DFT results

At the r2SCAN+rVV10 level, HfSi (001) (Pnma) on Ge₄As₂Te₇ (0001) (R3̄m) (remark: this method failed a lab check: work of separation) shows a work of separation W_sep of 1.12 J m⁻².
At the r2SCAN+rVV10 level, HfO₂ (111) (Fm3̄m) on Rb₂TeCl₆ (111) (Fm3̄m) shows a work of separation W_sep of 0.39 J m⁻², a minimum interfacial distance of 2.91 angstrom and an interface dipole Δ of 0.91 eV.
According to r2SCAN+rVV10, Ba₂OTe (001) (P4/nmm) on Sb₂Te₂Se (0001) (R3̄m) has a work of separation W_sep of 0.35 J m⁻², a minimum interfacial distance of 3.75 angstrom and an interface dipole Δ of -0.45 eV.
At the r2SCAN+rVV10 level, R-3m TlBiTe2(0001) on R-3m KSmS2(10-14) shows a work of separation W_sep of 0.26 J m⁻², a minimum interfacial distance of 3.15 angstrom and an interface dipole Δ of 0.14 eV.
At the r2SCAN+rVV10 level, C2/c BiVO4(11-1) on P-3m1 MgAl2C2(10-11) shows a work of separation W_sep of 1.33 J m⁻², a minimum interfacial distance of 1.81 angstrom and an interface dipole Δ of -0.05 eV.
At the r2SCAN+rVV10 level, K₂PdCl₆ (111) (Fm3̄m) on InGa₃N₄ (010) (Cm) [wurtzite (11-20)] shows a work of separation W_sep of 0.57 J m⁻², a minimum interfacial distance of 1.78 angstrom and an interface dipole Δ of 0.52 eV.
At the r2SCAN+rVV10 level, SmRh (111) (Pm3̄m) on PtSi (101) (Pnma) shows a work of separation W_sep of 3.32 J m⁻², a minimum interfacial distance of 2.30 angstrom and a contact potential of -1.40 eV.
According to r2SCAN+rVV10, MgSe (100) (Fm3̄m) on PtAs₂ (100) (Pa3̄) has a work of separation W_sep of 0.53 J m⁻², a minimum interfacial distance of 2.47 angstrom and an interface dipole Δ of -1.20 eV.